First-principles data

compound & space group & system & method & remark & enthalpy of formation [eV atom⁻¹] & lab value \\
\hline
Ca4Ni4Al & C2/m & - & r²SCAN & - & -0.2 & - \\
Ba2BiTaO6 & Pmm2 & - & GGA-PBEsol & - & -2.5 & - \\
ZrMoN2 & P-6 & - & TPSS & - & -1.1 & - \\
WIn2OF5 & I4mm & - & GGA-PBEsol & - & -2.0 & - \\
TaS2 & R-3m & - & RPA@r2SCAN & - & -1.2 & TaS2 (hexagonal): formation enthalpy = -354 kJ/mol (298 K) \\
Ga5Al3AsSb7 & Pmm2 & - & AM05 & doubtful: it includes the strain energy of another functional's geometry & -0.1 & - \\
Sc2AlCo3 & R-3m & - & GGA-PBEsol & - & -0.4 & - \\
D022 NbAl3 & I4/mmm & - & mBEEF & - & -0.5 & - \\
CrFe4Rh & F-43m & - & r²SCAN & doubtful & 0.2 & - \\
Ta3Ru3Ga2 & R3m & - & LDA & doubtful: it includes the strain energy of another functional's geometry & -0.3 & - \\
SrCuO2 & Cmcm & - & GGA-PBEsol & doubtful & -1.7 & - \\
Fe4Pt3Mn & C2/m & - & r²SCAN & - & -0.3 & - \\
LaAuCdAs2 & P3m1 & - & LDA & - & -0.7 & - \\
FePdMg2N & P4/mmm & - & MACE-MPA-0 (machine-learned potential) & - & -0.4 & - \\
Mo2Re2S3Te5 & P3m1 & - & rVV10 & - & -0.2 & - \\
Ag3NbSeTe3 & Ima2 & 42% unlike-species pairs, Cm ordering & LDA & doubtful: it includes the strain energy of another functional's geometry & -0.1 & - \\
WAl3 & I4/mmm & - & LAK & - & -0.1 & - \\
MnHgI2 & C2/m & - & GGA-PBEsol & - & -0.3 & - \\
In2Ti2Al3Sb7 & R3m & - & PET-OMat-S (machine-learned potential) & - & -0.1 & - \\
NbWRu2Co2 & Imm2 & - & GGA-PBEsol & - & 0.0 & - \\
SrMgPd2Zn & I-4m2 & - & TM & - & -0.4 & - \\
Sc2MnRh3 & P-3m1 & - & mBEEF & doubtful: it includes the strain energy of another functional's geometry & -0.9 & - \\
Al3GaPAs3 & Cm & - & PET-OMAD-S (machine-learned potential) & - & -0.4 & - \\
TaCoNiTi & F-43m & - & GGA-PBEsol & - & -0.2 & - \\